First-principles data

compound; space group; functional; Hill shear modulus [GPa]; polycrystalline Young's modulus (Hill) [GPa]; ν (Hill average); polycrystalline P-wave velocity [km s⁻¹]; speed of sound (shear waves, polycrystal) [km s⁻¹]; ΘD (elastic) [K]
orthorhombic Y3Zn; Cmmm, orthorhombic; PET-MAD-S 1.6 (machine-learned potential); 27.76; 69.33; 0.249; 4.112; 2.378; 258.6